Computed values

a (11-20)-oriented ordered In0.5Ga0.5As0.5P0.5 surface in P3m1 (4.1 Å film) was studied in r2SCAN+D4, where its ionization potential equals 5.8 eV.

Within B3LYP, GdSc2InO6 in P-3m1 is found to have a magnetic moment of 0.7 μB/atom.

A 2D sheet of HfZrTiSe6 in Cm (1 layer) was studied in LDA (remark: doubtful), where its density of states within about 0.2 eV of the Fermi level equals 0.143 states/eV per atom.

ordered Au2PbAs0.5PSb0.5 in Cm was studied in GGA-PBEsol, where its mean distance from P to its 4 nearest neighbours equals 2.352 Å and its mean distance from As to its 4 nearest neighbours equals 2.383 Å.